Calculated properties

According to GGA-PBE, Hf2MnAs2 (space group Cm) (remark: doubtful: it includes the strain energy of another functional's geometry) has an energy of mixing from Mn3As2 and Hf3As2 in the C2/m structure of -83.59 meV/atom.